| formula | space group | system | method | remark | substitutional energy [eV] |
|---|---|---|---|---|---|
| pyrochlore gadolinium stannate | - | C on the O site (C_O) (next to 4 Gd), on 1 of 28 sublattice sites | DFT-PBEsol | - | 9.99 |
| Cr2Ba3S6 | R-3c, No. 167 | Sr on the Ba site (Sr_Ba), on 1 of 12 sublattice sites | DFT-r2SCAN | not the ground state | 0.22 |
| Sn2IrRhBa | I-4m2, No. 119 | K on the Ba site (K_Ba), on 1 of 5 sublattice sites | r2SCAN+D3(BJ)-ATM | - | 1.43 |
| Chevrel phase CdMo6S8 | - | Se on the S site (Se_S) (next to 1 Cd and 3 Mo), on 1 of 16 sublattice sites | DFT-PBEsol | - | 0.59 |
| BaMgBiF | P4/nmm | Cl substituting for F, 1 in 8 | DFT-HSE06 | doubtful: it includes the strain energy of another functional's geometry | 2.44 |
| LaLuCu2O2Se2 | P4mm | As substituting for Se (site 2 of 2), 1 in 8 | DFT-HSE06 | doubtful: it includes the strain energy of another functional's geometry | 1.73 |
| ullmannite-type BiIrSe | - | Te on the Bi site (Te_Bi), on 1 of 8 sublattice sites | MACE-MPA-0 (machine-learned potential) | - | -0.34 |
| Sn6MgCa | P4/mmm, No. 123 | Y on the Ca site (Y_Ca), on 1 of 4 sublattice sites | PET-MAD-S 1.6 (machine-learned potential) | - | -0.23 |
| BiIn9Mg2 | P4/mmm, No. 123 | Ca on the Mg site (Ca_Mg), on 1 of 4 sublattice sites | vdW-DF2 | doubtful: it includes the strain energy of another functional's geometry | -1.36 |
| fluorite-type nickel disilicide | - | W on the Ni site (W_Ni), on 1 of 16 sublattice sites | DFT-PBEsol | - | 1.86 |
| Ba3GeO5 | P-43m, No. 215 | Cs on the Ba site (Cs_Ba), on 1 of 12 sublattice sites | DFT-HSE06 | doubtful: it includes the strain energy of another functional's geometry | 3.97 |
| Nb3CoS6 | P6_322, No. 182 | Sn on the Nb site (Sn_Nb) (site 1 of 2), on 1 of 12 sublattice sites | DFT-HSE06 | doubtful: it includes the strain energy of another functional's geometry | 5.69 |
| IrZrAs | P31m, No. 157 | Ge on the As site (Ge_As) (next to 3 Ir and 6 Zr), on 1 of 9 sublattice sites | MS-B86bl | doubtful: it includes the strain energy of another functional's geometry | -0.15 |
| NiCoSi | Pnma, No. 62 | Mo on the Co site (Mo_Co), on 1 of 8 sublattice sites | DFT-r2SCAN | - | 0.87 |
| Heusler GaMnCo2 | Fm-3m, No. 225 | Ru on the Ga site (Ru_Ga), on 1 of 8 sublattice sites | DFT-r2SCAN | - | 0.87 |
| Mo6SnSe8 | R-3 | Ga substituting for Sn, 1 in 4 | MACE-MPA-0 (machine-learned potential) | - | 0.10 |
| cubic spinel zinc gallium oxide | - | Na on the Zn site (Na_Zn), on 1 of 8 sublattice sites | optB86b-vdW | doubtful: it includes the strain energy of another functional's geometry | 2.03 |
| Rh3BSn | I4/mcm, No. 140 | Ga on the Sn site (Ga_Sn), on 1 of 6 sublattice sites | PET-OMAD-S (machine-learned potential) | - | 0.08 |
| trinickel silicide | Pm-3m, No. 221 | Pb on the Si site (Pb_Si), on 1 of 8 sublattice sites | r2SCAN+SOC | - | 3.10 |
| Zr2MoFe3 | R-3m | Ti substituting for Zr, 1 in 12 | MACE-MPA-0 (machine-learned potential) | - | 0.12 |
| RuTaBa2O6 | P4/mmm, No. 123 | P on the O site (P_O) (next to 2 Ta), on 1 of 24 sublattice sites | DFT-r2SCAN | - | 8.20 |
| FeTa4P | P4/mcc, No. 124 | W on the Ta site (W_Ta), on 1 of 16 sublattice sites | DFT-HSE06 | - | 0.60 |
| W5V5Ti2 | P3m1, No. 156 | Ta on the vanadium site (Ta_V) (next to 2 Ti, 3 V and 9 W), on 1 of 15 sublattice sites | SevenNet-l3i5 (machine-learned potential) | - | -0.08 |
| TaIrSi | P21/m | Zn substituting for Si (next to 5 Ir and 4 Ta), 1 in 12 | DFT-PBEsol | - | 1.93 |
| Au2In2SnSb | P-4m2 | Bi substituting for Sb, 1 in 4 | DFT-r2SCAN | - | 0.02 |
| MoZrTi2C4 | R3m, No. 160 | Sc on the Zr site (Sc_Zr), on 1 of 4 sublattice sites | DFT-PBEsol | - | 0.23 |
| ordered Ta0.5Nb0.5W2 | P-3m1, No. 164 | Ti on the Ta site (Ti_Ta), on 1 of 6 sublattice sites | PET-OMAD-S (machine-learned potential) | - | -0.04 |
| GaB2P3 | Cm, No. 8 | Sn on the P site (Sn_P) (site 2 of 6), on 1 of 12 sublattice sites | r2SCAN+D3(BJ) | - | 2.45 |
| La2GeMoO8 | I-4, No. 82 | Al on the Ge site (Al_Ge), on 1 of 5 sublattice sites | DFT-HSE06 | doubtful: it includes the strain energy of another functional's geometry | -0.07 |
| ZnCaBa | P4/nmm, No. 129 | Ag on the Zn site (Ag_Zn), on 1 of 8 sublattice sites | vdW-DF2 | - | -0.14 |
| Cd3ZnS3Se | Amm2 | Hg substituting for Cd (next to 2 S and 2 Se), 1 in 12 | DFT-PBEsol | - | 0.84 |
| GaInS3 | P6_1, No. 169 | Cl on the S site (Cl_S) (site 2 of 3), on 1 of 18 sublattice sites | PET-OMat-S (machine-learned potential) | - | -0.20 |